Simulation summary

Crystal  Space group  Case  Method  Result
FePdSi2  #4  -  DFT-PBE  ΔH_f -0.42 eV per atom
ZrS2 (zirconium disulfide)  -  two-dimensional crystal, at an in-plane biaxial strain of +1%  DFT-PBE  unit cell dimension a 3.716 Å; thickness between the outermost atoms 2.866 Å